Simulation summary

Q: What does harmonic transition-state theory on optB88-vdW//rev-vdW-DF2 give for the surface reaction Al(CH3)3(a) → Al(CH3)2(a) + CH3(a) on Al-terminated θ-CuAl2(001) in the presence of preadsorbed I (6.8 atoms nm⁻²) (1.46 nm² cell) (remark: the same calculation in rev-vdW-DF2 missed its lab check on clean surfaces' barriers; the surface itself rearranges; the layer rearranges into a higher form than its reference, and a lower one may exist; only an estimate, as no saddle converged)?
A: The log10 of the forward rate constant in s⁻¹ (200 °C) is 2.5, the log10 of the forward rate constant in s⁻¹ (300 °C) is 3.9, the log10 of the forward rate constant in s⁻¹ (400 °C) is 4.9 and the log10 of the backward rate constant in s⁻¹ (300 °C, per site at unit coverages) is 5.8.

Q: What does r²SCAN+rVV10 give for a gain peak (mostly the O-H stretch of hydrogen-bonded OH bonded to Si; the lower in wavenumber of 2 such) in the infrared difference spectrum (after less before, reacting groups only, field normal to the surface, 20 cm-1 line width) of the step O-HfCl3* + HCOOH → O-HfCl2(O2CH)* + HCl (earlier: HfCl4 binds at O-H and loses Cl as HCl) on OH-terminated α-cristobalite SiO2(101) with 4.9 single Si-OH groups per nm² (1.6 nm² cell) (remark: such values missed their lab check in r2SCAN+rVV10; the product may have lower forms)?
A: The harmonic wavenumber is 3611 cm-1.